Calculated properties

(112)-oriented CaV₂O₆ surface [I4mm]
functional: r2SCAN
surface energy: 0.2 J/m2

(101)-oriented Cu₂In₉N₈ surface [I4̄m2]
functional: r2SCAN
surface energy: 1.4 J/m2

(421̄)-oriented Lu₂UO₆ surface [C2/c]
functional: r2SCAN
surface energy: 0.8 J/m2

(210)-oriented BaSnGe surface [Pnma]
functional: r2SCAN
surface energy: 0.4 J/m2

Li3In2GaTe6 [I-42d], (103) surface
functional: r2SCAN
surface energy: 0.4 J/m2

CuGaGeSiAsP3 [P1], (20-1) surface
functional: r2SCAN
surface energy: 0.9 J/m2

(010)-oriented NaCa₂AlSe₄ surface [Pmn2₁]
functional: r2SCAN
surface energy: 0.3 J/m2

(111)-oriented YGe₃ surface [Cmcm]
functional: LDA
surface energy: 1.2 J/m2

SrCu4Zn2 [P21/c], (11-1) surface
functional: r2SCAN
surface energy: 1.0 J/m2

(112̄3)-oriented CaMg₃(CO₃)₄ surface [R32]
functional: r2SCAN
surface energy: 0.8 J/m2

(010)-oriented BaNb₂O₆ surface [Pbam]
functional: r2SCAN+rVV10
surface energy: 0.9 J/m2

(301)-oriented TlGa₅Te₈ surface [I4̄m2]
functional: r2SCAN+rVV10
surface energy: 0.4 J/m2